| Formula | System | Theory | Remark | Segregation energy from the film center, negative if favorable [eV per Sc] |
|---|---|---|---|---|
| vacuum-separated Hf$_{0.5}$Zr$_{0.5}$O$_{2}$ ($\bar{1}$11) slab containing 6 cation layers and constructed from the monoclinic structure (space group P21/c) | Sc-doped on Hf sites, 2 Sc and 1 O vacancy per 44 Å² cell, Hf and Zr alternating by plane, bare, dopants in the second cation layer | LDA on r2SCAN+rVV10 geometries | the same calculation in r2SCAN+rVV10 missed its lab check; includes a move of the O vacancy to the surface | -0.402 |